DFT results

(101)-oriented alpha-cristobalite SiO<sub>2</sub> with 4.9 Q3 Si-OH surface sites per nm², band of the Si-O stretch of OH bonded to Hf and Si (one mode per cell) at the reacting site after the step O-Hf(OMe)3* → O-HfH(OMe)2* + H2C=O (earlier: Hf(OMe)4 monomer binds at O-H and loses OMe as MeOH), A<sub>cell</sub> = 1.6 nm² by r2SCAN+rVV10 (remark: such values missed their lab check in r2SCAN+rVV10; the product may have lower forms) -> ν̃_harm 829 cm^-1, harmonic frequency with H replaced by D 842 cm^-1
3C-SiC (space group F-43m), B on C's site next to B on Si's site, 3C polytype, charge +1, C3v symmetry, local vibrational mode: the 2nd highest of 2, mostly of atoms other than the defect's B and B, 2-fold degenerate, in a phonon gap by RPBE at r2SCAN's lattice (remark: its lab check passed, but had no case like this; may depend on the cell's size and k-points) -> ν<sub>harm</sub> 664 cm^-1
beta-Si<sub>3</sub>N<sub>4</sub> (space group P6<sub>3</sub>/m), magnesium–germanium defect pair (MgSi–GeSi), charge -1, Cs symmetry, local vibrational mode: the highest of 2, mostly of atoms other than the defect's Mg by PBEsol at r2SCAN's lattice -> ν<sub>harm</sub> 1192 cm^-1
amorphous HfO<sub>2</sub> with a surface OH density of 6.7 nm⁻², gain peak (mostly the O-H stretch of hydrogen-bonded OH bonded to two Hf; the lower in wavenumber of 2 such) in the infrared difference spectrum (after less before, reacting groups only, field normal to the surface, 20 cm-1 line width) of the step O-H* + MoO2Cl2 → O-MoO2Cl* + HCl, A<sub>cell</sub> = 1.2 nm² by r2SCAN+rVV10 (remark: such values missed their lab check in r2SCAN+rVV10; one small patch, and a learned potential made the glass; the product may have lower forms) -> ν̃_harm 3585 cm^-1
(NH<sub>2</sub> + H)/Si(100)-(2×1) with one pair on every dimer and all pairs oriented alike along the row, band of the Si-N stretch of NH bonded to Hf and Si (one mode per cell) at the reacting site after the step N-H* + Hf(NEtMe)4 → N-Hf(NEtMe)3* + HNEtMe, A<sub>cell</sub> = 1.2 nm² by rev-vdW-DF2 (remark: the product may have lower forms) -> ν̃_harm 827 cm^-1
bare (0001)-oriented Ru, band of the umbrella of CH3 bonded to Al (one mode per cell) at the reacting site before the step AlMe2* → AlMe* + Me* (earlier: AlMe3 monomer dissociates at its bond to Me), A<sub>cell</sub> = 1.0 nm² by r2SCAN+rVV10 (remark: such values missed their lab check in r2SCAN+rVV10; one Me had left the Al atom beforehand, which the equation doesn't show; other bonds also changed, which the equation doesn't show) -> ν̃_harm 1179 cm^-1, harmonic frequency with H replaced by D 926 cm^-1